Calculated properties

At the DFT-r2SCAN level, Pb3Nb2TiO9 in P-3m1 (on the lattice of Ba3Nb2TiO9) shows a stiffness matrix element C33 of 217.4 GPa, a stiffness matrix element C44 of 69.97 GPa, a ν (Hill average) of 0.345, a longitudinal sound speed in the polycrystalline material of 5.290 km/s, a polycrystalline shear wave velocity of 2.572 km/s and a θD from elastic constants of 361.8 K.

According to optPBE-vdW, NaBiSTe in R3m (remark: without LO-TO splitting) has a maximum zone-center phonon frequency (no LO-TO splitting) of 192 cm⁻¹.

According to DFT-r2SCAN, Sc4PtNi2Al in R-3m (-1.5% biaxial strain in the (0001) plane) has a cell parameter a of 4.504 angstrom, a unit-cell parameter c of 23.15 angstrom, a calculated density of 6.362 g cm⁻³, an average nearest-neighbour interatomic distance of 2.719 angstrom, a shortest Sc–neighbor distance in the first coordination shell of 2.661 angstrom and a maximum distance from Sc to its first-shell neighbors of 3.215 angstrom.

At the DFT-PBEsol level, Hf3V2C3N2 in I4/mmm shows a volume of 10.7 Å^3/atom.

At the TASK level, Ti6CoGa2 in P-62m shows a near-Fermi-level density of states (DOS, window half-width ≈ 0.2 eV) of 1.078 states/eV per atom.

According to OFR2, C2H10N2OTe3W in P2_1/c has a computed direct gap Eg,dir of 1.423 eV.

According to rev-vdW-DF2, Zr2HfS2Se4 in P3m1 (-1.5% biaxial strain in the (0001) plane) has a reflectance R at λ = 589 nm of 46.19 %, a refractive index at a wavelength of 589 nm of 3.040, an optical extinction coefficient at a wavelength of 589 nm of 2.505, a refractive index at a wavelength of 193 nm of 1.664 and an optical extinction coefficient at a wavelength of 193 nm of 1.858.

At the DFT-PBEsol level, InAl4N2As3 in R3m shows a near-Fermi-level density of states (DOS, window half-width ≈ 0.2 eV) of 0.086 states/eV per atom.

At the PET-OMAD-S (machine-learned potential) level, PbSn5Te6 in C2/m shows a modulus of rigidity (Hill average) of 22.24 GPa, a Hill-averaged Young's modulus of 57.22 GPa, a ν (Hill average) of 0.287, a longitudinal sound speed in the polycrystalline material of 3.281 km/s, a polycrystalline shear wave velocity of 1.794 km/s and a θD from elastic constants of 188.9 K.

According to optPBE-vdW, ordered RhI2.5Br0.5 in Cm has a computed electronic band gap of 0.87 eV.

At the rVV10 level, WVS2Se2 in P-6m2 shows an E_form of -0.72 eV/atom.

According to DFT-HSE06, BeHgMgS3 in Imm2 (remark: doubtful: it includes the strain energy of another functional's geometry) has an E_form of -0.89 eV/atom.

According to LC-ωPBE, KGdSSe in R3m (on the lattice of KLaSSe) has a magnetic moment per atom of 1.75 μB/atom.

According to DFT-r2SCAN, LuNiGa5 in P4/mmm (+4.5% biaxial strain in the (001) plane, other dimensions held) has a near-Fermi-level density of states (DOS, window half-width ≈ 0.2 eV) of 0.374 states/eV per atom, an E_strained − E_unstrained of 39.84 meV/atom and an average in-plane stress (σxx + σyy)/2 (tensile > 0) of 7.689 GPa.

According to DFT (LDA), Ga2B2N3As in P3m1 (at 6 GPa) (remark: doubtful: it relaxed to a cell whose proportions differ from the given one's by over 8%) has a volume of 10.4 Å^3/atom.

At the WC level, HfSeTe in I212121 shows a computed electronic band gap of 1.28 eV.

According to DFT-r2SCAN, Li3MgTl4 in P-4m2 has an E_form of -0.11 eV/atom.

According to rVV10, SnMoSSe3 in Pm has an E_form of -0.36 eV/atom.

According to DFT-r2SCAN, Ba2Sr4N3H3 in C2/m has a CBM effective mass of 0.59 m₀.

At the LAK level, ordered TiRhSb0.75As0.25 in P-43m shows a computed direct gap Eg,dir of 0.995 eV.

According to DFT-PBEsol, ordered Sn1.5Si1.5Pb in P3m1 has an E_form of 0.28 eV/atom.

At the OFR2 level, ZnLa2C2 in I4/mmm shows a reflectance R at λ = 589 nm of 50.68 %, a refractive index at a wavelength of 589 nm of 3.156, an optical extinction coefficient at a wavelength of 589 nm of 2.885, a refractive index at a wavelength of 193 nm of 1.883 and an optical extinction coefficient at a wavelength of 193 nm of 1.478.

At the r2SCAN+D3(BJ) level, C16H16N2Te4 in P-1 (remark: doubtful) shows a hole effective mass mh* harmonically averaged over directions of 1.629 m₀.

At the SevenNet-0 (machine-learned potential) level, ordered ScSb0.5As0.25P0.25 in P-3m1 shows a modulus of rigidity (Hill average) of 23.00 GPa, a Hill-averaged Young's modulus of 62.65 GPa, a stiffness matrix element C11 of 96.54 GPa, a stiffness matrix element C12 of 60.69 GPa, a stiffness matrix element C13 of 64.97 GPa and a stiffness matrix element C33 of 108.6 GPa.

At the DFT (LDA) level, ZrPdAuIn in F-43m (+2% biaxial strain in the (111) plane) shows a near-Fermi-level density of states (DOS, window half-width ≈ 0.2 eV) of 0.466 states/eV per atom and a Fermi velocity averaged over the Fermi surface of 5.644 10⁵ m/s.

At the DFT-HSE06 level, K3BBi2 in C2/c shows a calculated density of 3.833 g cm⁻³, an average nearest-neighbour interatomic distance of 2.713 angstrom, a cell parameter a of 10.58 angstrom, a length of lattice vector b of 9.832 angstrom, a unit-cell parameter c of 9.776 angstrom and an interaxial angle β in the conventional cell of 111.5 °.

At the DFT-HSE06 level, NaHgSe in C2/m shows a computed electronic band gap of 1.92 eV.

According to PET-MAD-S 1.6 (machine-learned potential), B4NP2As in P3m1 has a volume of 10.8 Å^3/atom.

According to DFT-HSE06, MnCl2 in P21 (on the lattice of CrCl2) has a computed electronic band gap of 4.77 eV.

According to DFT-HSE06, β-GaN (+1.6% uniaxial strain along [110]) has a CBM effective mass of 0.19 m₀. Measurements on unstrained GaN (zincblende, F-43m) find an electron mass of 0.15 m_e (band edge).

At the rVV10 level, C10H8I2N2Ni in C2/c shows a volume of 12.3 Å^3/atom.

According to EAM (force field), Co2Pt in Cm has a volume of 12.1 Å^3/atom.